Computed values

With PBEsol, we obtain for the ledge along [010] on the (100)-oriented surface of cobalt in Fm-3m, #225 (obtained from the unreconstructed stepped (401) surface with single-layer steps and 6.9 Å terraces) (remark: such dipoles came out smaller than the few measured ones) a step dipole moment per repeat unit (positive when it reduces the work function) of 0.181 D.
Calculations on the ledge along [1-12] on the (110)-oriented surface of iridium in Fm-3m, #225 (obtained from the unreconstructed stepped (11 9 -1) surface with single-layer steps and 11.1 Å terraces) with RPBE on rescaled PBEsol geometries (remark: rough, as it depends on the slab's thickness; such dipoles came out smaller than the few measured ones) yield a step dipole moment per repeat unit (positive when it reduces the work function) of -0.029 D.
Calculations on the [11-2]-oriented open step edge on the (111) face of nickel in Fm-3m, #225 (obtained from the unreconstructed stepped (354) surface with single-layer steps and 9.8 Å terraces) with PBEsol (remark: such dipoles came out smaller than the few measured ones) yield a step dipole moment per repeat unit (positive when it reduces the work function) of 0.319 D.